Calculated properties

melt-quenched amorphous SnO2-ZnO (molar ratio 60:40) by r2SCAN+rVV10 (remark: a learned potential made the glass; this method failed its lab check; its conductivities tend to be low) -> thermal conductivity at 100 K from Allen-Feldman theory 0.462 W/m-K, thermal conductivity at 150 K from Allen-Feldman theory 0.613 W/m-K, thermal conductivity at 200 K from Allen-Feldman theory 0.717 W/m-K, thermal conductivity at 250 K from Allen-Feldman theory 0.789 W/m-K, thermal conductivity at 400 K from Allen-Feldman theory 0.900 W/m-K, thermal conductivity at 500 K from Allen-Feldman theory 0.934 W/m-K
melt-quenched amorphous Si45Te55 (at.%) by r2SCAN+rVV10 (remark: a learned potential made the glass; this method failed its lab check; its conductivities tend to be low) -> thermal conductivity at 100 K from Allen-Feldman theory 0.113 W/m-K, thermal conductivity at 150 K from Allen-Feldman theory 0.122 W/m-K, thermal conductivity at 200 K from Allen-Feldman theory 0.126 W/m-K, thermal conductivity at 250 K from Allen-Feldman theory 0.129 W/m-K, thermal conductivity at 400 K from Allen-Feldman theory 0.133 W/m-K, thermal conductivity at 500 K from Allen-Feldman theory 0.134 W/m-K
melt-quenched amorphous SiO2–Al2O3–B2O3 (78.8 mol% SiO2, 12.7 mol% Al2O3, 8.5 mol% B2O3) by r2SCAN+rVV10 (remark: a learned potential made the glass; the cells have voids; this method failed its lab check; its conductivities tend to be low) -> thermal conductivity at 100 K from Allen-Feldman theory 0.423 W/m-K, thermal conductivity at 150 K from Allen-Feldman theory 0.595 W/m-K, thermal conductivity at 200 K from Allen-Feldman theory 0.717 W/m-K, thermal conductivity at 250 K from Allen-Feldman theory 0.806 W/m-K, thermal conductivity at 400 K from Allen-Feldman theory 0.964 W/m-K, thermal conductivity at 500 K from Allen-Feldman theory 1.02 W/m-K
melt-quenched amorphous TiO2–Al2O3–HfO2 (49.1 mol% TiO2, 17 mol% Al2O3, 33.9 mol% HfO2) by r2SCAN+rVV10 (remark: a learned potential made the glass; this method failed its lab check; its conductivities tend to be low) -> thermal conductivity at 100 K from Allen-Feldman theory 0.411 W/m-K, thermal conductivity at 150 K from Allen-Feldman theory 0.621 W/m-K, thermal conductivity at 200 K from Allen-Feldman theory 0.785 W/m-K, thermal conductivity at 250 K from Allen-Feldman theory 0.907 W/m-K, thermal conductivity at 400 K from Allen-Feldman theory 1.11 W/m-K, thermal conductivity at 500 K from Allen-Feldman theory 1.18 W/m-K
melt-quenched amorphous HfO2–Al2O3 (86.4 mol% HfO2, 13.6 mol% Al2O3) by r2SCAN+rVV10 (remark: a learned potential made the glass; this method failed its lab check; its conductivities tend to be low) -> thermal conductivity at 100 K from Allen-Feldman theory 0.380 W/m-K, thermal conductivity at 150 K from Allen-Feldman theory 0.538 W/m-K, thermal conductivity at 200 K from Allen-Feldman theory 0.664 W/m-K, thermal conductivity at 250 K from Allen-Feldman theory 0.759 W/m-K, thermal conductivity at 400 K from Allen-Feldman theory 0.917 W/m-K, thermal conductivity at 500 K from Allen-Feldman theory 0.967 W/m-K
melt-quenched amorphous Si31Te5Se64 (at.%) by r2SCAN+rVV10 (remark: a learned potential made the glass; this method failed its lab check; its conductivities tend to be low) -> thermal conductivity at 100 K from Allen-Feldman theory 0.115 W/m-K, thermal conductivity at 150 K from Allen-Feldman theory 0.129 W/m-K, thermal conductivity at 200 K from Allen-Feldman theory 0.138 W/m-K, thermal conductivity at 250 K from Allen-Feldman theory 0.144 W/m-K, thermal conductivity at 400 K from Allen-Feldman theory 0.152 W/m-K, thermal conductivity at 500 K from Allen-Feldman theory 0.154 W/m-K
melt-quenched amorphous SiO0.07N1.29 by r2SCAN+rVV10 (remark: a learned potential made the glass; this method failed its lab check; its conductivities tend to be low) -> thermal conductivity at 600 K from Allen-Feldman theory 1.91 W/m-K
amorphous Si75H20C5 at 2.280 g/cm³ by r2SCAN+rVV10 (remark: a learned potential made the glass; the alloy has partly unmixed; this method failed its lab check; its conductivities tend to be low) -> thermal conductivity at 100 K from Allen-Feldman theory 0.385 W/m-K, thermal conductivity at 150 K from Allen-Feldman theory 0.499 W/m-K, thermal conductivity at 200 K from Allen-Feldman theory 0.566 W/m-K, thermal conductivity at 250 K from Allen-Feldman theory 0.606 W/m-K, thermal conductivity at 400 K from Allen-Feldman theory 0.659 W/m-K, thermal conductivity at 500 K from Allen-Feldman theory 0.673 W/m-K
melt-quenched amorphous C75B25 (ρ = 3.028 g/cm³) by r2SCAN+rVV10 (remark: a learned potential made the glass; the glass is under strong stress; this method failed its lab check; its conductivities tend to be low) -> thermal conductivity at 100 K from Allen-Feldman theory 0.452 W/m-K, thermal conductivity at 150 K from Allen-Feldman theory 0.891 W/m-K, thermal conductivity at 200 K from Allen-Feldman theory 1.35 W/m-K, thermal conductivity at 250 K from Allen-Feldman theory 1.77 W/m-K, thermal conductivity at 400 K from Allen-Feldman theory 2.66 W/m-K, thermal conductivity at 500 K from Allen-Feldman theory 3.01 W/m-K
melt-quenched amorphous HfO2–Y2O3–SrO (78.7 mol% HfO2, 12.4 mol% Y2O3, 9 mol% SrO) by r2SCAN+rVV10 (remark: a learned potential made the glass; this method failed its lab check; its conductivities tend to be low) -> thermal conductivity at 600 K from Allen-Feldman theory 0.933 W/m-K
melt-quenched amorphous Ge35Sb14Se51 (at.%) by r2SCAN+rVV10 (remark: a learned potential made the glass; this method failed its lab check; its conductivities tend to be low) -> thermal conductivity at 100 K from Allen-Feldman theory 0.157 W/m-K, thermal conductivity at 150 K from Allen-Feldman theory 0.167 W/m-K, thermal conductivity at 200 K from Allen-Feldman theory 0.172 W/m-K, thermal conductivity at 250 K from Allen-Feldman theory 0.174 W/m-K, thermal conductivity at 400 K from Allen-Feldman theory 0.176 W/m-K, thermal conductivity at 500 K from Allen-Feldman theory 0.177 W/m-K
melt-quenched amorphous Ge27S73 (at.%) by r2SCAN+rVV10 (remark: a learned potential made the glass; this method failed its lab check; its conductivities tend to be low) -> thermal conductivity at 600 K from Allen-Feldman theory 0.185 W/m-K
melt-quenched amorphous Si0.76Al0.24O0.63N0.83 by r2SCAN+rVV10 (remark: a learned potential made the glass; this method failed its lab check; its conductivities tend to be low) -> thermal conductivity at 600 K from Allen-Feldman theory 1.56 W/m-K
amorphous In53Ge22Zn13Al12 oxide by r2SCAN+rVV10 (remark: a learned potential made the glass; this method failed its lab check; its conductivities tend to be low) -> thermal conductivity at 100 K from Allen-Feldman theory 0.397 W/m-K, thermal conductivity at 150 K from Allen-Feldman theory 0.519 W/m-K, thermal conductivity at 200 K from Allen-Feldman theory 0.601 W/m-K, thermal conductivity at 250 K from Allen-Feldman theory 0.658 W/m-K, thermal conductivity at 400 K from Allen-Feldman theory 0.747 W/m-K, thermal conductivity at 500 K from Allen-Feldman theory 0.774 W/m-K
amorphous Ge13Se65Te22 by r2SCAN+rVV10 (remark: a learned potential made the glass; this method failed its lab check; its conductivities tend to be low) -> thermal conductivity at 600 K from Allen-Feldman theory 0.123 W/m-K
amorphous Si93O7 at 2.329 g/cm³ by r2SCAN+rVV10 (remark: a learned potential made the glass; this method failed its lab check; its conductivities tend to be low) -> thermal conductivity at 100 K from Allen-Feldman theory 0.450 W/m-K, thermal conductivity at 150 K from Allen-Feldman theory 0.591 W/m-K, thermal conductivity at 200 K from Allen-Feldman theory 0.671 W/m-K, thermal conductivity at 250 K from Allen-Feldman theory 0.718 W/m-K, thermal conductivity at 400 K from Allen-Feldman theory 0.780 W/m-K, thermal conductivity at 500 K from Allen-Feldman theory 0.796 W/m-K
melt-quenched amorphous ZrO2–BaO (56 mol% ZrO2, 44 mol% BaO) by r2SCAN+rVV10 (remark: a learned potential made the glass; this method failed its lab check; its conductivities tend to be low) -> thermal conductivity at 100 K from Allen-Feldman theory 0.341 W/m-K, thermal conductivity at 150 K from Allen-Feldman theory 0.448 W/m-K, thermal conductivity at 200 K from Allen-Feldman theory 0.523 W/m-K, thermal conductivity at 250 K from Allen-Feldman theory 0.574 W/m-K, thermal conductivity at 400 K from Allen-Feldman theory 0.651 W/m-K, thermal conductivity at 500 K from Allen-Feldman theory 0.674 W/m-K
melt-quenched amorphous Al2O3–Y2O3–HfO2 (40.2 mol% Al2O3, 23.8 mol% Y2O3, 36.1 mol% HfO2) by r2SCAN+rVV10 (remark: a learned potential made the glass; this method failed its lab check; its conductivities tend to be low) -> thermal conductivity at 100 K from Allen-Feldman theory 0.393 W/m-K, thermal conductivity at 150 K from Allen-Feldman theory 0.567 W/m-K, thermal conductivity at 200 K from Allen-Feldman theory 0.701 W/m-K, thermal conductivity at 250 K from Allen-Feldman theory 0.800 W/m-K, thermal conductivity at 400 K from Allen-Feldman theory 0.964 W/m-K, thermal conductivity at 500 K from Allen-Feldman theory 1.02 W/m-K
melt-quenched amorphous SnO2–SiO2–WO3 (80 mol% SnO2, 12 mol% SiO2, 8 mol% WO3) by r2SCAN+rVV10 (remark: a learned potential made the glass; this method failed its lab check; its conductivities tend to be low) -> thermal conductivity at 600 K from Allen-Feldman theory 0.826 W/m-K
melt-quenched amorphous C54H46 (ρ = 1.783 g/cm³) by r2SCAN+rVV10 (remark: a learned potential made the glass; this method failed its lab check; its conductivities tend to be low) -> thermal conductivity at 600 K from Allen-Feldman theory 1.30 W/m-K
amorphous Hf75Ta20La5 oxide by r2SCAN+rVV10 (remark: a learned potential made the glass; this method failed its lab check; its conductivities tend to be low) -> thermal conductivity at 100 K from Allen-Feldman theory 0.399 W/m-K, thermal conductivity at 150 K from Allen-Feldman theory 0.548 W/m-K, thermal conductivity at 200 K from Allen-Feldman theory 0.663 W/m-K, thermal conductivity at 250 K from Allen-Feldman theory 0.749 W/m-K, thermal conductivity at 400 K from Allen-Feldman theory 0.889 W/m-K, thermal conductivity at 500 K from Allen-Feldman theory 0.933 W/m-K
melt-quenched amorphous MgO–Al2O3–SiO2 (45 mol% MgO, 18.3 mol% Al2O3, 36.7 mol% SiO2) by r2SCAN+rVV10 (remark: a learned potential made the glass; this method failed its lab check; its conductivities tend to be low) -> thermal conductivity at 600 K from Allen-Feldman theory 1.41 W/m-K
melt-quenched amorphous Ga2O3–SiO2–WO3–ZnO (19 mol% Ga2O3, 33.3 mol% SiO2, 23.8 mol% WO3, 23.8 mol% ZnO) by r2SCAN+rVV10 (remark: a learned potential made the glass; this method failed its lab check; its conductivities tend to be low) -> thermal conductivity at 100 K from Allen-Feldman theory 0.348 W/m-K, thermal conductivity at 150 K from Allen-Feldman theory 0.444 W/m-K, thermal conductivity at 200 K from Allen-Feldman theory 0.505 W/m-K, thermal conductivity at 250 K from Allen-Feldman theory 0.547 W/m-K, thermal conductivity at 400 K from Allen-Feldman theory 0.620 W/m-K, thermal conductivity at 500 K from Allen-Feldman theory 0.645 W/m-K
melt-quenched amorphous TiO2–SiO2 (64 mol% TiO2, 36 mol% SiO2) by r2SCAN+rVV10 (remark: a learned potential made the glass; this method failed its lab check; its conductivities tend to be low) -> thermal conductivity at 600 K from Allen-Feldman theory 1.21 W/m-K
melt-quenched amorphous Al0.62Ba0.2Si0.18O0.84N0.43 by r2SCAN+rVV10 (remark: a learned potential made the glass; this method failed its lab check; its conductivities tend to be low) -> thermal conductivity at 100 K from Allen-Feldman theory 0.368 W/m-K, thermal conductivity at 150 K from Allen-Feldman theory 0.556 W/m-K, thermal conductivity at 200 K from Allen-Feldman theory 0.694 W/m-K, thermal conductivity at 250 K from Allen-Feldman theory 0.794 W/m-K, thermal conductivity at 400 K from Allen-Feldman theory 0.963 W/m-K, thermal conductivity at 500 K from Allen-Feldman theory 1.02 W/m-K
melt-quenched amorphous Ge37Sb5Se58 (at.%) by r2SCAN+rVV10 (remark: a learned potential made the glass; this method failed its lab check; its conductivities tend to be low) -> thermal conductivity at 600 K from Allen-Feldman theory 0.170 W/m-K
melt-quenched amorphous SiO2–Al2O3 (95.8 mol% SiO2, 4.2 mol% Al2O3) by r2SCAN+rVV10 (remark: a learned potential made the glass; the cells have voids; this method failed its lab check; its conductivities tend to be low) -> thermal conductivity at 600 K from Allen-Feldman theory 1.15 W/m-K
amorphous Al45Y24Si19Hf12 oxide by r2SCAN+rVV10 (remark: a learned potential made the glass; this method failed its lab check; its conductivities tend to be low) -> thermal conductivity at 600 K from Allen-Feldman theory 1.06 W/m-K
melt-quenched amorphous Ge22As31Te47 (at.%) by r2SCAN+rVV10 (remark: a learned potential made the glass; this method failed its lab check; its conductivities tend to be low) -> thermal conductivity at 100 K from Allen-Feldman theory 0.129 W/m-K, thermal conductivity at 150 K from Allen-Feldman theory 0.135 W/m-K, thermal conductivity at 200 K from Allen-Feldman theory 0.137 W/m-K, thermal conductivity at 250 K from Allen-Feldman theory 0.139 W/m-K, thermal conductivity at 400 K from Allen-Feldman theory 0.140 W/m-K, thermal conductivity at 500 K from Allen-Feldman theory 0.140 W/m-K
an amorphous solid of 20.0% Ge, 8.0% Se, 72.0% Te by atoms by r2SCAN+rVV10 (remark: a learned potential made the glass; this method failed its lab check; its conductivities tend to be low) -> thermal conductivity at 600 K from Allen-Feldman theory 0.129 W/m-K
melt-quenched amorphous Si25Te40Se35 (at.%) by r2SCAN+rVV10 (remark: a learned potential made the glass; this method failed its lab check; its conductivities tend to be low) -> thermal conductivity at 100 K from Allen-Feldman theory 0.104 W/m-K, thermal conductivity at 150 K from Allen-Feldman theory 0.110 W/m-K, thermal conductivity at 200 K from Allen-Feldman theory 0.114 W/m-K, thermal conductivity at 250 K from Allen-Feldman theory 0.116 W/m-K, thermal conductivity at 400 K from Allen-Feldman theory 0.119 W/m-K, thermal conductivity at 500 K from Allen-Feldman theory 0.119 W/m-K
melt-quenched amorphous La2O3–TiO2–Al2O3–HfO2 (44.4 mol% La2O3, 42.1 mol% TiO2, 6 mol% Al2O3, 7.5 mol% HfO2) by r2SCAN+rVV10 (remark: a learned potential made the glass; this method failed its lab check; its conductivities tend to be low) -> thermal conductivity at 100 K from Allen-Feldman theory 0.406 W/m-K, thermal conductivity at 150 K from Allen-Feldman theory 0.549 W/m-K, thermal conductivity at 200 K from Allen-Feldman theory 0.650 W/m-K, thermal conductivity at 250 K from Allen-Feldman theory 0.720 W/m-K, thermal conductivity at 400 K from Allen-Feldman theory 0.828 W/m-K, thermal conductivity at 500 K from Allen-Feldman theory 0.860 W/m-K